crystal  symmetry  theory  result
Pd₄Li  I4/m, tetragonal  r2SCAN meta-GGA  calculated bandgap 0.0 eV
CsPaO3  P63/mmc  r2SCAN meta-GGA  crystallographic density D_x 7.23 g/cc; formation energy ΔE_cp relative to the most competing phases 22 meV/atom; cohesive energy 6.40 eV per atom